Calculated properties

Task: estimate the LAK on r²SCAN geometries result for an O atom (bonded to 1 In and 3 Zn; 3.04 Å from the defect) at an O vacancy (charge +2; the missing O was bonded to 2 In and 2 Zn; nearest metals Zn at 2.3 Å, Zn at 2.4 Å, In at 2.5 Å, In at 2.6 Å and Zn at 2.9 Å) in indium zinc oxide (amorphous, 1 In per 3 Zn) (remark: such values missed their lab check; a learned potential made the glass; the sign means little, as η is near 1).
Answer: nuclear quadrupole coupling constant C_Q of ¹⁷O 2.14 MHz

Q: What does DFT-r2SCAN give for Ti_Cu in cubic Cu₂O (Pn3̄m) (remark: the spin is unsure)?
A: The number of unpaired electrons in the 0 charge state is 1 and the local magnetic moment on the Ti atom in charge state 0, within its PAW sphere is 0.57 Bohr magnetons.

Task: estimate the RPBE on rescaled r²SCAN geometries result for a freestanding (101̄0) thin film (t = 2.84 nm) of trigonal Ni₂Al₃ (P3̄m1) (25 atomic layers, Al-terminated on both sides, T = 300 K, transport along [12̄10]) (remark: not checked against measurements).
Answer: ballistic conductance per unit width G/W 19.4 G₀/nm, ballistic conductance normalised to cross-sectional area 0.521 ×10¹⁵ S/m², ratio of ballistic conductance per cross-sectional area to that of the bulk 0.904 and relative conductivity σ/σ_bulk (constant-τ approximation, same τ for both) 0.776

Task: estimate the DFT-PBEsol result for the band of the O-H stretch of weakly hydrogen-bonded OH bonded to Si (the lower in wavenumber of 2 such; one mode per cell) at the reacting site before the step O-H* + Hf(NEtMe)4 → O-Hf(NEtMe)3* + HNEtMe on α-cristobalite SiO₂(101) with a single-silanol density of 4.9 nm⁻² (slab model with a cell area of 1.6 nm²) (remark: not checked against measurements).
Answer: IR band intensity per simulation cell (electric field along the surface normal) 15 km/mol

Task: estimate the RPBE//r²SCAN+rVV10 result for the reaction HF(g) → F(surface) + 1/2 H2(g) on Si(111):F (one F atop each top-layer Si atom) at an added F coverage of 3.5 per nm² (in-plane supercell area: 1.15 nm2) (remark: r2SCAN+rVV10 missed its lab check on metals; a rebuilt layer, which a real surface needn't reach).
Answer: average reaction energy from zero to this coverage -0.68 eV

Q: What does DD-RSH-CAM give for Agᵢ in rocksalt PbSe (remark: a lower state may be missing; this method missed its lab check)?
A: The highest stable charge q is 1 e and the lower limit of the stable charge states is 0.00 e.

Q: What does DD-RSH-CAM give for Ru_Al in cubic Ga₇AlAs₈ (F4̄3m) (ordered alloy)?
A: The ZPL of the conduction-band-to-defect transition (initial charge state +1) is 1.04 eV.

Task: estimate the rev-vdW-DF2 result for CHCCHCHCHC* → CHCCH* + CHCHC* on N/Ti-terminated TiN(100).
Answer: transition-state C–C bond length for the bond being broken 2.29 angstrom, transition-state imaginary-mode wavenumber with immobile slab atoms, sign dropped 221 1/cm, net Bader charge on the adsorbate in the activated complex -1.30 e and zero-point energy contribution to the forward activation barrier -0.12 eV

Task: estimate the RPBE result for migration of S along a Σ3 [11̄0](111) symmetric tilt grain boundary in fcc-Ir (remark: the same calculation in r2SCAN missed its lab check).
Answer: Q ∥ [11̄0] (incl. any defect formation) 2.54 eV and Q ∥ [112̄] (incl. any defect formation) 2.54 eV

Q: What does r²SCAN+rVV10//rev-vdW-DF2 give for the decomposition of surface-bound SiH₂I₂ to surface-bound SiH₂I and I on Si-terminated Mo₃Si(110) bearing an I precoverage of 5.9 per nm² (periodic surface cell of 1.35 square nanometres) (remark: the same calculation in rev-vdW-DF2 missed its lab check on clean surfaces' barriers; only an estimate, as no saddle converged)?
A: The forward activation barrier from the adsorbed reactant is 1.94 eV and the reverse reaction barrier with respect to separately adsorbed products is 0.57 eV.

Q: What does dielectric-dependent range-separated hybrid r²SCAN give for Sn on Ge's site in free-standing monolayer GeS (puckered) (remark: the defect holds the carrier little better than the perfect sheet does; a charge is only barely stable; such values missed their lab check)?
A: The (0/-) level's depth below the conduction band minimum is 0.25 eV and the (-/2-) level's depth below the conduction band minimum is -0.05 eV.

Task: estimate the binary-encounter-Bethe (BEB) theory on G0W0 levels//ωB97X-D3(BJ) result for gaseous MoCl(PMe3)2 (name: chlorobis(trimethylphosphine)molybdenum) (remark: not checked against measurements).
Answer: total electron-impact ionization cross section at 8 eV 1.41 Å², total electron-impact ionization cross section at 10 eV 3.00 Å², total electron-impact ionization cross section at 12 eV 5.52 Å², total electron-impact ionization cross section at 15 eV 10.3 Å², total electron-impact ionization cross section at 20 eV 19.3 Å² and total electron-impact ionization cross section at 30 eV 31.0 Å²

Q: What does r²SCAN+rVV10 with HSE06 band edges give for B_Ga in tetragonal GaAlSb₂ (P4̄m2) (ordered alloy, under the most favorable growth conditions for the defect, Δμ_B = 0 eV and Δμ_Ga = -0.41 eV relative to the elemental phases) (remark: the defect may not keep this charge in a larger cell; not checked against measurements)?
A: The formation energy E_f of the defect with charge -1 for a Fermi level at the top of the valence band is 3.18 eV.

Q: What does RPBE//r²SCAN+rVV10 give for the reaction HF(g) → HF(surface, split or whole) on initially bare rutile GeO2(110), after adsorbing 0.9 HF per nm² (1.07 nm² cell) (remark: not checked against measurements; sensitive to the slab's thickness)?
A: The average reaction energy from zero to this coverage is -1.09 eV.

Q: What does DFT-HSE06 give for a nearest-neighbor La_Zr–N_O pair in monoclinic ZrO₂ (P2₁/c) (charge +3, spin 1/2, on the O site with 3 Zr at a mean 2.09 Å, about C1 symmetry, nucleus: Zr with 7 O at 2.02 to 2.30 Å and 1 N at 2.58 Å, 2.58 Å from the atom with the most spin)?
A: The spin density integrated over the atom's Voronoi cell is 0.002 electrons and the s-orbital spin population in the atom's PAW sphere is 0.001 electrons.

Task: estimate the DFT-PBEsol result for NbN (Fm-3m) (in shear on (001) along [100], other stresses relaxed) (remark: not checked against measurements; in r2SCAN the structure is unstable, or nearly so, even before it's strained; earlier instabilities weren't tested).
Answer: shear strain (engineering) at peak stress 11.4 %

Q: What does LAK ΔSCF on r²SCAN geometries give for a Zn atom (neighbours O at 1.93, 2.08 and 2.09 Å; H at 1.63 and 2.19 Å; nearest metal Zn at 2.72 Å; 1.63 Å from the defect) at an O vacancy holding two H (charge 0; as two H on metals; the missing O was bonded to 4 Zn; nearest metals Zn at 2.0 Å, Zn at 2.1 Å, Zn at 2.4 Å, Zn at 2.8 Å and Zn at 2.9 Å) in amorphous Ga-Zn oxide (Ga:Zn = 1:5) (remark: not checked against measurements; a learned potential made the glass; includes a lasting rearrangement of the glass)?
A: The Zn 2p chemical shift in binding energy, referenced to the average of all Zn sites in the defect-free film is 0.61 eV.

Task: estimate the HSE06 ΔSCF on r²SCAN geometries result for an In atom (neighbours O at 2.05, 2.06, 2.13, 2.24 and 2.25 Å; nearest metal In at 3.10 Å; 3.58 Å from the defect) at an O vacancy (charge +2; the missing O was bonded to 2 In and 1 Ga; nearest metals Ga at 1.3 Å, In at 2.4 Å, In at 2.5 Å, Zn at 2.9 Å and In at 3.3 Å) in amorphous In-Ga-Zn oxide (In:Ga:Zn = 10:1:1) (remark: not checked against measurements; a learned potential made the glass; includes a lasting rearrangement of the glass; without the cell's charged background, about 0.2 eV higher per unit of positive charge).
Answer: In 3d chemical shift in binding energy, referenced to the average of all In sites in the defect-free film -0.19 eV

Task: estimate the r²SCAN on PBEsol geometries result for randomly placed C atoms on Si sites in ZrSi2 (Cmcm) (5.9 per 100 lattice sites, or 9% of the Si sites).
Answer: N(EF) 0.23 states/(eV atom)

Q: What does DFT-r2SCAN give for an O atom (bonded to 2 Ga and 1 Zn; 3.00 Å from the defect) at interstitial H (charge +1; as a hydroxyl; nearest metals Ga at 2.4 Å, Ga at 2.4 Å, Ga at 2.7 Å, In at 3.1 Å and Ga at 3.1 Å) in a-InGaZnO (In:Ga:Zn = 1:4:1) (remark: not checked against measurements; a learned potential made the glass; without the cell's charged background, about 0.2 eV higher per unit of positive charge; with the core hole its sign may differ)?
A: The O 1s binding energy shift in the initial-state approximation, relative to the O mean in the pristine film is 0.07 eV and the O 1s binding energy shift without final-state effects, relative to the same atom in the absence of the defect is -0.01 eV.

Q: What does transition-state theory on HSE06-D3(BJ)//r²SCAN+rVV10 give for the reaction SiF4(g) → SiF3* + F* (dissociative adsorption) at two neighbouring top atoms (bare C and bare C) on otherwise H-covered 4H-SiC(000-1) (0.98 nm² cell) (remark: r2SCAN+rVV10 missed its lab check on barriers; a barrierless path may exist; a lower path may exist; its electronic state is in doubt)?
A: The log10 of the reaction rate per free site in s⁻¹ from the gas at 1 Torr and 1100 °C is 1.0, the log10 of the reaction rate per free site in s⁻¹ from the gas at 1 Torr and 1350 °C is 1.4 and the log10 of the reaction rate per free site in s⁻¹ from the gas at 1 Torr and 1600 °C is 1.6.

Task: estimate the RPBE result for an isolated Ag adatom on Ni(111) under 1.5% biaxial compressive strain.
Answer: nearest-neighbor Ni distance at the lowest-energy site 2.63 angstrom, vertical distance above the outermost atom of the clean surface, at the minimum-energy site 2.19 angstrom, q_Bader at the most stable adsorption site 0.07 e, abs(ms) of the adatom from Hirshfeld partitioning, lowest-energy adsorption site 0.00 Bohr magnetons and E(hcp) − E(fcc) 0.009 eV

Task: estimate the r²SCAN+rVV10 on rescaled rev-vdW-DF2 geometries result for inward hopping of O atoms at the CoSi(100) surface with Co/Si termination (5.1 oxygen adatoms per square nanometer (4 per cell), all left on the surface but the most weakly bound, which moves from its best surface site to its best buried site no deeper than 2.15 Å) (remark: not checked against measurements; the slab may have a lower magnetic state; the saddle leads to a state with another adatom moved).
Answer: overall energy barrier without zero-point correction 1.90 eV

Task: estimate the r²SCAN ΔSCF on r²SCAN+rVV10 geometries result for a surface O atom (bonded to 3 Hf, and to Si of the adsorbate; 1.4 Å below the adsorbate-free surface's top heavy atom) beside the adsorbed product of the step O-SiH2(NHtBu)* + H2O → O-SiH2(OH)* + tBuNH2 (earlier: SiH2(NHtBu)2 binds at O-H and loses NHtBu as tBuNH2) on hydroxylated (1̄11) surface of monoclinic HfO₂ with 2.3 terminal and 2.3 bridging OH groups per nm² (adsorbate coverage of 0.76 per nm²) (remark: its lab check passed, but had no case like this; the product may have lower forms).
Answer: O 1s binding energy (referenced to the vacuum level of the adsorbate-free surface, calibrated to one measured line) 535.74 eV, O 1s relative binding energy (substrate line set to zero) 0.53 eV, O 1s CLS in the initial-state approximation, relative to the substrate peak 0.08 eV and O 1s final-state shift vs. the substrate line 0.45 eV